Calculated properties

With RPBE//rev-vdW-DF2, we obtain for the reaction Ir(MeCp)(cod)* + O* → Ir(cyclo[C(CH2)CHCHCHCH])(cod)* + OH* on Ir(211) precovered with 7.7 O per nm² (1.82 nm² cell, cod: 1,5-cyclooctadiene) (remark: an adsorbed state may be short-lived) a ΔE‡ from the separately adsorbed reactants of 1.12 eV.